{"formula": "GeBiSbTe4", "sg": "R3m", "case": "2D slab, thickness of 2 layers", "xc": "optB86b-vdW", "calculated bandgap energy [eV]": 0.56, "observed": "bulk GeBiSbTe4 (trigonal, R-3m): band gap 0.2 eV"}
{"formula": "ordered W0.4Mo0.6S0.6Se1.4", "sg": "Cm", "case": "2D slab, thickness of 2 layers", "xc": "r²SCAN", "calculated bandgap energy [eV]": 1.26}